V_{Tl}^{0} in KTlAu2Te2 (P-3m1) (simulation box of 24 atoms) was studied in mBEEF, where its density of states within about 0.4 eV of the Fermi level equals 0.118 states/eV per atom.
Sc2Cu2In(100) (P4/mbm) (3.6 Å thick film) was studied in LDA (remark: doubtful: it includes the strain energy of another functional's geometry), where its surface energy equals 1.65 J/m2.
Within rVV10, a 2D form of In2SSeTe (Cm) (3 layers thick) (remark: doubtful) is found to have a work function of 5.13 eV.
K_{Ba} in Ba2TiRuO6 (Cmmm) (1 out of 6) was studied in r2SCAN, where its lattice constant a equals 7.964 Å, its lattice constant b equals 7.970 Å, its lattice constant c equals 3.984 Å, its mean distance from the doped site to its 12 nearest neighbours equals 2.833 Å and its change in volume per atom equals -1.105 %.
Within LDA, Mg3Ir2Cu(100) (Cmmm) (4.3 Å thick film) is found to have a computed band gap of 0.00 eV.
Al_{Lu}^{0} in LuCuAl (P31m) (simulation box of 27 atoms) was studied in r2SCAN, where its mean outward shift of the defect site's first shell of neighbours equals -0.071 Å and its largest shift of a host atom equals 0.156 Å.
Within GAM, N_{i}^{0} in Ba2ZrFeO6 (I4/mmm) (simulation box of 30 atoms) is found to have a density of states within about 0.4 eV of the Fermi level of 0.158 states/eV per atom, a spin polarisation near the Fermi level of 42.44 %, a net spin moment of the cell of 13.12 μB and a largest spin moment on one atom of 3.920 μB.
Sc3PtGa5(10-10) (P-62m) (5.7 Å thick film) was studied in HSE06, where its computed band gap equals 0.00 eV.